Computed values

- Na2BaSrSb2 (P-4m2): N12 (remark: doubtful) static dielectric constant 11.6
- Ba2HFCl2 (P-4m2): PBEsol static dielectric constant 8.8